Computed values

- tetragonal Zr₄PdPt in P4/mmm: HSE E_form -0.69 eV/atom